Calculated properties

* B1 RbI, temperature: 200: Boltzmann equation in PET-MAD, on a structure that the potential relaxed and DFT didn't share of the lattice thermal conductivity that is tunnelling between modes at 200 K by the Boltzmann equation in a learned potential 1 %, share of the heat-carrying phonons' scattering that is by four-phonon collisions at 200 K by the Boltzmann equation in a learned potential 25 %, free path beyond which half of the heat is carried at 200 K by the Boltzmann equation in a learned potential 19.2 nm